{"compound": "amorphous HfO₂ with no terminating surface groups", "system": "reaction Ru(tmm)(CO)3 → Ru(tmm)(CO)2* + CO (Ru(tmm)(CO)3 = tricarbonyl(trimethylenemethane)ruthenium) at a full inhibitor layer of butanethiol (bound by BuSH → C4H9S* + H*; 0.8 per nm²), 1.19 nm² supercell", "method": "ωB97M-V//r2SCAN+rVV10", "remark": "not checked against measurements; one patch of a glass that a learned potential made", "final-state energy with products adsorbed, relative to reactants at infinite separation [eV]": -0.14, "reaction energy between isolated reactants and isolated products [eV]": 0.33}
{"compound": "Ru(0001), with a quarter layer of O in hcp hollows (2×2)", "system": "reaction MoCl5 → MoCl4* + Cl* at a full inhibitor layer of aniline (bound by aniline → C6H6N* + ½ H2; 4.0 per nm²), 1.76 nm² cell", "method": "r2SCAN+rVV10", "remark": "not checked against measurements", "final-state energy with products adsorbed, relative to reactants at infinite separation [eV]": -1.40}
{"compound": "methylated a-SiO₂ (SiOCH model) with 2.8 Si-CH₃ and 1.4 OH per nm²", "system": "reaction O-[C3H9Si]* + AlH3(NMe3) → O-AlH2(NMe3)* + [C3H9Si]H (AlH3(NMe3) = trihydrido(trimethylamine)aluminium) at a full inhibitor layer of (dimethylamino)trimethylsilane (bound by SiMe3(NMe2) + H* → SiC3H9* + C2H7N; 0.7 per nm²), 1.45 nm² supercell", "method": "optB88-vdW//r2SCAN+rVV10", "remark": "not checked against measurements; one patch of a glass that a learned potential made; the slab may have a lower form", "final-state energy with products adsorbed, relative to reactants at infinite separation [eV]": -1.06, "reaction energy between isolated reactants and isolated products [eV]": -0.64}
{"compound": "W(110), with half a layer of O in threefold hollows (2×1)", "system": "reaction Hf(NMe2)4 → C8H23HfN4* + H* (by C-H scission, on the surface's metal atoms; Hf(NMe2)4 = tetrakis(dimethylamido)hafnium) at a full inhibitor layer of aniline (bound by aniline → C6H6N* + ½ H2; 3.5 per nm²), 1.70 nm² cell", "method": "r2SCAN+rVV10", "remark": "not checked against measurements; a product has no bond to the surface, and might desorb", "final-state energy with products adsorbed, relative to reactants at infinite separation [eV]": -0.07}